We ran r2SCAN on Ta3WNiSi (Cmm2) (partner: Cu(111), face: (0 0 1)) and found that its r2SCAN work of adhesion to Cu(111) is 3.57 J/m2 and its wetting ratio Wad/2γ with Cu(111) (r²SCAN) is 1.14.

When Hf(0001) on HfO2(110) (polar orthorhombic hafnia structure) is calculated with r²SCAN+rVV10 (remark: this method failed a lab check: a work of adhesion's change between two substrates), the W_sep is 2.37 J/m2, the adhesion energy Wad (capped at twice the metal's surface energy) is 2.37 J/m2 and the wetting angle θ is 84.5 degrees.

When Fd-3m PrPt2(111) on Fm-3m Li3Sb(111) is calculated with r²SCAN+rVV10, the shortest nearest-neighbour distance across the interface is 2.44 angstrom and the interface dipole is 1.74 eV.

We ran r²SCAN+rVV10 on Fm-3m Ir(100) on P4/mmm MnGa(110), fit 3 and found that its W_sep is 5.54 J/m2, its shortest nearest-neighbour distance across the interface is 2.58 angstrom and its ΔΦ (Ir relative to MnGa) is 1.28 eV.

We ran r2SCAN on a Pt3Ta/amorphous HfO2 gate stack (remark: a learned potential made the glass) and found that its work function of the metal surface exposed by separating the interface is 4.73 eV and its work of separation with slabs frozen at the interface geometry is 2.14 J/m2.

When Os3VZrSc (P4mm) is calculated with r2SCAN, the computed band-gap energy is 0.0 eV.

When CaF2(111) [Fm-3m]/SrZnO2(001) [Pnma] is calculated with r²SCAN+rVV10, the W_sep is 1.33 J/m2, the shortest nearest-neighbour distance across the interface is 2.28 angstrom and the interface dipole is -0.194 eV.

We ran r²SCAN+rVV10 on CdS(10-10) [P63mc]/Ag3PSe4(010) [Pmn21] and found that its W_sep is 0.689 J/m2, its shortest nearest-neighbour distance across the interface is 2.49 angstrom and its interface dipole is 0.373 eV.

We ran r²SCAN+rVV10 with HSE06 band edges on Li2Se(111) [Fm-3m]/GaS(0001) [P63/mmc] and found that its VBO (Li2Se relative to GaS) is 1.39 eV and its CBO (Li2Se relative to GaS) is 2.79 eV.

We ran r²SCAN+rVV10 on V2GaC(0001) [P63/mmc]/ZnSiN2(010) [Pna21], coincidence cell 2 and found that its shortest nearest-neighbour distance across the interface is 1.91 angstrom and its interface dipole is 0.522 eV.

When Y5Si3(0001) [P63/mcm]/La2O2S(0001) [P-3m1] is calculated with r²SCAN+rVV10, the shortest nearest-neighbour distance across the interface is 2.20 angstrom and the interface dipole is 1.19 eV.

When Nb(110)/MgAl2O4(001) (spinel structure) is calculated with r²SCAN+rVV10 (remark: this method failed a lab check: a work of adhesion's change between two substrates), the W_sep is 0.990 J/m2, the adhesion energy Wad (capped at twice the metal's surface energy) is 0.987 J/m2 and the wetting angle θ is 127 degrees.